DFT (r2SCAN) predicts that hexagonal Ca3SbBO3 (space group P63/mmc, no. 194) has a static permittivity of 12.5.
the study of a defect in DD-RSH-CAM (in r2SCAN+rVV10's lattice) predicts that magnesium-site lithium (Li_{Mg}) in cubic MgCd3S4 (space group P-43m, no. 215) has a defect's donor level by DD-RSH-CAM, below the conduction-band bottom of 2.34 eV, a defect's acceptor level by DD-RSH-CAM, above the valence-band top of 1.03 eV and a defect's deepest level by DD-RSH-CAM, from the nearer band edge of 1.03 eV.
DFT (r2SCAN) gives orthorhombic Sc5WRu6 (space group Cmmm, no. 65) a volume of 16.0 Å³ per atom.
DFT (r2SCAN) gives Dy3CoGe3 (space group C2/m) a density of 8.85 g/cm³ and an energy above competing phases of 2 meV/atom.
DFT (r2SCAN) gives Ba24SnNb15O64 (space group R3m) (remark: the magnetic order is undecided) a net moment of 0.01 μB per atom.
r2SCAN+rVV10 predicts that monoclinic K2PbTe2 (space group P21/c, no. 14) has a volume of 39.8 Å³ per atom.
DFT (r2SCAN) gives the (211) surface of Nb6ReAu (space group Pm-3) a work function of 3.93 eV.
hybrid DFT (HSE06) gives monoclinic LiBiSi2O6 (space group C2/c, no. 15) a computed band gap of 4.67 eV.